Simulation summary

Cd2ZnSe3 (P31m), As substituting for Se (next to 3 Cd and 1 Zn), 1 in 18 by r²SCAN+D3(BJ)-ATM => substitutional energy 2.24 eV
BeCd4Te5 (I-4), Zn atom occupying a Cd lattice site, on 1 of 12 sublattice sites by PET-OMat-S+D3(BJ) (machine-learned potential) => substitutional energy -0.03 eV
Ba2SiO2S2 (P21/m), (010) surface, 9.1 Å film by MACE-MPA-0+D3(BJ) (machine-learned potential) => E_surf 0.68 J/m2
YSc5AlN7 (Cm), neutral Y-on-Sc antisite (site 4 of 5), 28-atom cell by hybrid DFT (HSE06) => theoretical largest spacing between adjacent energy levels near the Fermi level 1.174 eV, theoretical E_gap (HOMO-LUMO) 1.174 eV